First-principles data

Task: estimate the HSE06 result for TlCuTiSe3 (Cmcm).
Answer: volume 22.7 A^3/atom

In the lab, Si (Fd-3m) shows a smallest direct gap of 3.48 eV.
Q: What does r2SCAN give for silicon (Si) (P6$_1$22, No. 178)?
A: The calculated direct gap E$_g$^dir is 1.98 eV.

Task: estimate the HSE06 result for GdLuO$_3$ (R3c, No. 161).
Answer: calculated direct gap E$_g$^dir 5.81 eV

Task: estimate the r²SCANh result for Cs$_2$HfS$_3$ (C2/m, No. 12).
Answer: E$_f$ -1.71 eV/atom